r2SCAN meta-GGA gives Al₂ScBa₃O₉ (No. 164) a calculated density of 5.681 g cm⁻³, an average nearest-neighbor distance of 2.115 Å, a lattice parameter along the a axis of 5.648 Å, a lattice parameter c of 6.928 Å and an average distance from the Al site to its 6 nearest neighbors of 1.940 Å.

rVV10 predicts that WSnS₂Se₂ (No. 12) has a heat of formation of -0.37 eV per atom.

rev-vdW-DF2 predicts that WTaTe4 (Cmm2) has an electronic density of states near the Fermi level (within about 0.2 eV) of 0.577 states/eV per atom.

vdW-DF-C09 predicts that Zn2Al2N2SO (Pm) (on the lattice of Zn2Ga2N2SO) has a hole eff. mass (directional harmonic avg.) of 0.527 m_0.

HSE12s predicts that BeCd3SeTe3 (Amm2) (on the lattice of BeZn3SeTe3) has a calculated smallest valence-to-conduction band gap at the same k-point of 2.270 eV.

HSE06 hybrid DFT predicts that TaBi₂NaO₆ (No. 146) (R3 order with 29% unlike pairs) has an average volume per atom of 14.5 A^3/atom.

r2SCAN meta-GGA predicts that Ru₂Bi₃ScO₉ (No. 12) (at 15 GPa) has an electronic density of states near the Fermi level (within about 0.4 eV) of 0.267 states/eV per atom, a spin polarisation of the electronic states near the Fermi level of -70.20 % and a largest single-site spin moment (m_max) of 0.725 Bohr magnetons.

rigid-ion Morse (force field) gives NiCr2SnO6 (R3) (-0.75% biaxial strain in the (11-20) plane) an E(ε) − E(0) of 1.318 meV per atom and an average in-plane stress (tensile positive) of -2.709 GPa.

r2SCAN meta-GGA gives Al₄Pt₃Ni₃Co₂ (No. 6) a lattice parameter along the a axis of 5.367 Å, a lattice parameter b of 2.778 Å, a lattice parameter c of 10.62 Å, a calculated density of 10.61 g cm⁻³, an average nearest-neighbor distance of 2.495 Å and a β (conventional cell) of 102.6 degrees.

PET-MAD-S 1.6 (machine-learned potential) predicts that TlZn₂Au₈ (No. 12) (remark: doubtful: it relaxed to a cell whose proportions differ from the given one's by over 8%; without LO-TO splitting) has a top zone-centre optical mode of 182 cm⁻¹.

rev-vdW-DF2 gives SnAlTe₃ (No. 162) (on the lattice of AlGeTe3) (remark: doubtful: the gap is so narrow that the bands may be inverted) a m_e* of 0.36 m_0.

BEEF-vdW predicts that InScY₂N (No. 123) has a bulk modulus B of 91 GPa.